Simulation summary

Compound	Symmetry	Case	Theory	Remark	Result
Al1 N1	-	C interstitial, charge state -2, Cs symmetry	PBEsol at r²SCAN's lattice	-	C–N bond length at the defect 1.524 Å
the reaction HCHO* → CH2* + O* on Ir(111)	-	-	optB88-vdW//rev-vdW-DF2	not checked against measurements	ΔE of reaction with adsorbates at infinite separation -0.15 eV
gas-phase dissociative electron attachment e⁻ + Zr(MeCp)2Me(OMe) → Zr(MeCp)Me(OMe) + MeCp⁻	-	-	ωB97M-V//ωB97X-D3(BJ)	not checked against measurements	thermodynamic threshold (T = 0 K) 2.35 eV
aqueous conversion of [In(C2O4)(OH)(H2O)3] (octahedral, singlet, ligand bound by 2 carboxyl O) to [In(C2O4)(OH)(H2O)2] (trigonal bipyramidal, singlet, ligand bound by 2 carboxyl O)	-	balanced by liquid water; ligand, in any protonation state: oxalate	ωB97M-V/SMD//B3LYP-D4 with no outer waters	not checked against measurements	standard-state Gibbs free energy change (25 °C) 20.5 kJ/mol
adsorbate-free Cu(111) surface	-	ordered monolayer of the phosphonic acid C4H11O3P (R-PO(OH)2 → RPO3H* + ½ H2, R = butyl)	rev-vdW-DF2	not checked against measurements; a small difference, which magnifies errors	reaction energy ΔEr per molecule inserted into the monolayer (from 3.64 to 4.55 molecules/nm², negative if downhill) -1.9 eV; reaction energy ΔEr per molecule inserted into the monolayer (from 4.55 to 5.21 molecules/nm², negative if downhill) -1.0 eV
S + Ru system (two neutral atoms in free space)	-	collision: head-on, energy: CM frame, electronic state: lowest found	scalar-relativistic Hartree-Fock	not checked against measurements	minimum internuclear distance at a collision energy of 1 eV 1.782 Å; minimum internuclear distance at a collision energy of 3 eV 1.678 Å; minimum internuclear distance at a collision energy of 10 eV 1.492 Å; minimum internuclear distance at a collision energy of 30 eV 1.270 Å; minimum internuclear distance at a collision energy of 100 eV 1.012 Å; minimum internuclear distance at a collision energy of 300 eV 0.788 Å
amorphous In-Ga oxide (In:Ga = 1:5)	-	O atom (bonded to 3 Ga at 1.84 to 2.24 Å), defect-free, quenched sample 2	LAK on r²SCAN geometries	such values missed their lab check; a learned potential made the glass	¹⁷O C_Q 4.70 MHz
β-Si₃N₄(0001) substrate with reactive-site densities of 6.0 NH₂/nm² and 6.0 NH/nm²	-	reaction N-Si(SiCl3)Cl2* + NH3 → N-Si(SiCl3)Cl(NH2)* + HCl (co-reactant's ligand exchange; following N-H* + Si2Cl6 → N-Si(SiCl3)Cl2* + HCl; the grafted Si is bonded to one NH of the surface; SiCl3 = trichlorosilyl), 1.50 nm² supercell	ωB97M-V//r²SCAN+rVV10	not checked against measurements	adsorption energy prior to reaction, negative for binding -0.54 eV; energy change on going from the separated reactants to the separated products 0.36 eV; reaction energy at the most stable site found, from separated reactants to separated products 0.22 eV; reaction energy from separated reactants to adsorbed products, before desorption 0.10 eV; energy required to desorb the gaseous product 0.27 eV
gaseous Mo(iPrCp)H	-	name: hydrido(isopropylcyclopentadienyl)molybdenum	ωB97X-D3(BJ)	a ground state's spin is unsure	Hirshfeld charge on Mo 0.37 e; Hirshfeld charge on the isopropylcyclopentadienyl ligand -0.13 e; Hirshfeld charge on the terminal H atom bonded to the central Mo -0.24 e; Hirshfeld Nα − Nβ for the Mo atom 1.78; Hirshfeld spin population on the isopropylcyclopentadienyl ligand 0.19; Hirshfeld spin population ρ_spin of the single-atom H substituent on the central Mo 0.03
amorphous In-Ga-Zn-O (In:Ga:Zn = 3:1:1)	-	O atom (bonded to 1 In and 2 Ga; 3.19 Å from the defect) at an O vacancy holding one H (charge -1; as H on metal; the missing O was bonded to 3 In and 1 Ga; nearest metals Ga at 1.7 Å, In at 2.4 Å, In at 2.6 Å, In at 2.9 Å and In at 3.4 Å)	LAK on r²SCAN geometries	such values missed their lab check; a learned potential made the glass; it may ionize in a larger cell; metals trap two of the electrons, and in HSE06 such forms are almost never as stable as charge +1; includes a lasting rearrangement of the glass	¹⁷O C_Q 4.65 MHz
wurtzite ZnO with Se on 2.08% of the anion sites	-	stress-free, Zn48O47Se cell	DFT-PBEsol	the same calculation in HSE06 missed its lab check	calculated band gap (counting any defect levels) 0.59 eV
N1 Nb1	#187	Cu diffusing by the vacancy mechanism, occupying the Nb lattice site, associated with a missing Nb atom	DFT (r2SCAN)	not checked against measurements	solute–vacancy binding enthalpy at 0 K (positive when the pair is bound) 0.47 eV